Calculated properties

When the Ti_Zr–Oᵢ pair in monoclinic zirconium oxide (charge -1, spin 1/2, about C1 symmetry, nucleus: O with 3 Zr at 2.06 to 2.12 Å, 4.46 Å from the atom with the most spin) is calculated with HSE06 (remark: this charge is never the stable one), the ¹⁷O isotropic hyperfine coupling constant is -5.27 MHz, the A_dip(¹⁷O) (A∥ = A_iso + 2A_dip) is -3.14 MHz, the ¹⁷O quadrupolar coupling constant C_Q is -0.81 MHz, the quadrupolar asymmetry parameter η_Q is 0.67, the spin-up minus spin-down electron count in the atom's Voronoi cell is 0.017 electrons and the local s-channel spin population (PAW-sphere projection) is 0.001 electrons.
We ran r2SCAN+rVV10 on the band of the antisymmetric deformation of CH3 bonded to C (8 modes per cell) at the reacting site after the step O-SiMe3* + [AlMe2(OiPr)]2 → O-Al2Me3(OiPr)2* + SiMe4 (earlier: SiMe3(NMe2) binds at O-H and loses NMe2 as HNMe2) on α-cristobalite SiO₂(101) with a single-silanol density of 4.9 nm⁻² (supercell cross-section 1.6 nm²) (remark: not checked against measurements; the product may have lower forms) and found that its infrared band strength per cell for out-of-plane polarisation is 12 km/mol.
When Ge migration by the vacancy mechanism in 3C-SiC (space group F-43m) (path: the lowest for long-range travel, on Si's site, paired with a vacancy of Si, charge -1) is calculated with HSE06 (remark: a change of spin could lower the barrier; a rival form or path lies close; not checked against measurements), the lowest principal value of the migration dipole tensor, P_saddle − ⟨P_ground⟩ with the ground state averaged over its orientations (positive when it dilates the lattice) is -9.6 eV, the intermediate principal component of the activation elastic dipole, saddle point minus orientation-averaged ground state (positive if it expands the crystal) is 1.7 eV and the largest principal value of the saddle-point elastic dipole tensor relative to the orientationally averaged ground-state dipole tensor (positive for lattice expansion) is 9.0 eV.
When the Ga_Zn–Vac_In pair in monoclinic InGaZnO₄ (IGZO) (space group #10) (cation-ordered structure, In site coordinated by 6 O, average distance 2.19 Å, total magnetic moment 2 μB for q = 0 and 1 μB for q = -1) is calculated with HISS + one-dimensional multiphonon theory with HSE06 coupling (remark: one charge is never the lowest (negative U); the same atoms are lower as another defect; from an extrapolated curve; such values missed their lab check badly, and real capture can be far faster), the electron trapping cross-section at 300 K, direct multiphonon mechanism, trap charge 0 before capture is 1.5e-18 cm².
When the reaction NiCp(NO)* → Ni(NO)* + (Cp)* on Al-terminated NiAl(100) is calculated with harmonic transition-state theory on optB88-vdW//rev-vdW-DF2 (remark: the same calculation in rev-vdW-DF2 missed its lab check on barriers; it probably has a faster way to split; no saddle, and the path may rise further), the log10 of the reverse reaction rate per site in s⁻¹ at unit coverages and 300 °C is 8.2 and the log10 of the reaction probability per gas-surface collision at 300 °C is 0.0.
We ran RPBE//r2SCAN+rVV10 on the removal of one surface atom as SiBr4(g) on C54-type TiSi₂(001), clean and reconstructed, after Br adsorption at 11.5 nm⁻² (1.57 nm^2 surface supercell) (remark: not checked against measurements; a rebuilt layer, which a real surface needn't reach; an upper bound) and found that its ΔE_removal at the most favorable site found, with any ligands drawn from the surface is -0.44 eV.
When the band of the antisymmetric N-H stretch of hydrogen-bonded NH2 bonded to Si (one mode per cell) at the reacting site after the step N-H* + HfCl4 → N-HfCl3* + HCl on amorphous Si₃N₄ surface carrying 4.3 × 10¹⁴ NH₂/cm² and 4.3 × 10¹⁴ NH/cm² (supercell cross-section 1.2 nm²) is calculated with PBEsol (remark: not checked against measurements; one small patch, and a learned potential made the glass; the product may have lower forms), the infrared band strength per cell for out-of-plane polarisation is 6.2 km/mol.
When the gas-phase ion-pair formation e⁻ + SiCl2(NMe2) → SiCl2⁻ + NMe2⁺ (rearranged) + e⁻ is calculated with r2SCAN-D4//ωB97X-D3(BJ) (remark: not checked against measurements), the 0 K thermochemical threshold energy is 6.98 eV.
When NH₂ on GaN(101̄0) (F on every top Ga, H on every top N, one each) (not dissociated, surface concentration 1.01E14 cm-2) is calculated with r2SCAN+rVV10, the surface preparation energy (distortion to the adsorption geometry) is 0.05 eV, the E(adsorbate in adsorbed geometry) − E(relaxed free adsorbate) is 0.01 eV, the interaction energy between the distorted adsorbate and distorted surface is -0.68 eV, the E_c^nl contribution to E_ads is -0.11 eV, the zero-point vibrational energy difference upon adsorption is 0.07 eV and the highest normal-mode wavenumber of the adsorbate in the harmonic approximation is 3485 cm^-1.
When the gas-phase dissociation HfCl2(OiPr) → HfCl(OiPr) + Cl is calculated with CCSD(T)//ωB97X-D3(BJ) (remark: not checked against measurements; the spin-orbit correction may lower a closed shell slightly too much), the bond cleavage energy at 0 K is 4.98 eV.
We ran DD-PBE0 on HSE06 geometries on Hf on Y's site next to N on O's site in cubic Y2O3 (space group Ia-3) (charge +1, spin 1/2, on the Y site with 6 O at a mean 2.28 Å, about C1 symmetry, nucleus: Y with 5 O at 2.21 to 2.31 Å and 1 N at 2.50 Å, 2.5 Å from the atom with the most spin) and found that its spin-up minus spin-down electron count in the atom's Voronoi cell is 0.031 electrons.
When an O atom (bonded to 2 In and 1 Ga; to 2 In and 2 Ga without the defect; 3.67 Å from the defect) at interstitial H (charge +1; as a hydroxyl; nearest metals Ga at 2.3 Å, Zn at 2.5 Å, Ga at 2.7 Å, In at 2.7 Å and Ga at 3.0 Å) in amorphous InGaZnO_x (In/Ga/Zn molar ratio 3/2/1) is calculated with HSE06 on r2SCAN geometries (remark: such values missed their lab check; a learned potential made the glass), the ¹⁷O quadrupole coupling constant (C_Q) is 4.47 MHz.
When Hf on Ge's site next to a vacancy of O in alpha-quartz GeO2 (space group P3121) (charge +2) is calculated with r2SCAN (remark: such values missed their lab check), the initial-state chemical shift of the oxygen 1s binding energy for one atom 3.2 Å from the centre of the defect, referenced to the perfect lattice is 1.17 eV, the initial-state chemical shift of the oxygen 1s binding energy for one atom 3.6 Å from the centre of the defect, referenced to the perfect lattice is 0.72 eV, the initial-state chemical shift of the oxygen 1s binding energy for one atom 3.7 Å from the centre of the defect, referenced to the perfect lattice is 0.85 eV, the initial-state chemical shift of the germanium 2p binding energy for one atom 3.9 Å from the centre of the defect, referenced to the perfect lattice is 1.04 eV, the initial-state chemical shift of the oxygen 1s binding energy for one atom 4.5 Å from the centre of the defect, referenced to the perfect lattice is 1.55 eV and the initial-state chemical shift of the germanium 2p binding energy for one atom 4.7 Å from the centre of the defect, referenced to the perfect lattice is 0.97 eV.
We ran LDA on antipolar orthorhombic (Pbca) ZrO2 with Al on 12.5% of the cation sites and compensating vacancies on 3.12% of the O sites (clamped to the polar phase's (111) plane at +2% biaxial strain, in its own lowest orientation, one quasi-random Zr28Al4O62 cell) (remark: not checked against measurements; the polar phase is strongly distorted; the antipolar phase is strongly distorted) and found that its relative energy with respect to the ferroelectric Pca2_1 film is 26.2 meV per formula unit.
We ran rev-vdW-DF2//r2SCAN+rVV10 on the etch step (*Si)3SiBr + HCl(g) → (*Si)2SiBrCl + *SiH (HCl breaking the Si-Si back bond) on Si(111), with one Br on each top Si atom (1.15 nm² cell) (remark: not checked against measurements) and found that its E_ads of the reactant (negative if bound) is -0.18 eV and its E_rxn (product minus isolated reactants) is 1.87 eV.
We ran r2SCAN on an O atom (bonded to 1 In and 3 Zn; 2.77 Å from the defect) at interstitial H (charge -1; as a hydroxyl; nearest metals Zn at 2.3 Å, Zn at 2.4 Å, Zn at 2.4 Å, In at 2.7 Å and Zn at 2.8 Å) in amorphous In-Zn oxide (In:Zn = 1:3) (remark: such values missed their lab check; a learned potential made the glass; it may ionize in a larger cell; metals trap two of the electrons, and in HSE06 such forms are almost never as stable as charge +1; includes a lasting rearrangement of the glass) and found that its ¹⁷O quadrupole coupling constant (C_Q) is 3.00 MHz and its η_Q is 0.75.